Simulation summary

Q: What does r2SCAN ΔSCF on r2SCAN+rVV10 geometries give for a surface N atom (bonded to 2 H and Si, and to Ru of the adsorbate; donating an H bond to N; 0.1 Å above the adsorbate-free surface's top heavy atom) beside the adsorbed product of the step Ru(chd)(CO)3 → Ru(chd)(CO)2* + CO (chd = 1,3-cyclohexadiene) on β-Si3N4(0001) (6.0 NH2/nm², 6.0 NH/nm²) (surface concentration Γ = 0.67 nm⁻²) (remark: its lab check passed, but had no case like this; the product may have lower forms)?
A: The N 1s binding energy (referenced to the vacuum level of the adsorbate-free surface, calibrated to one measured line) is 402.51 eV, the N 1s CLS relative to the substrate component is 2.09 eV, the initial-state N 1s chemical shift referenced to the substrate signal is 1.69 eV and the final-state contribution to the N 1s core-level shift relative to the substrate peak is 0.40 eV.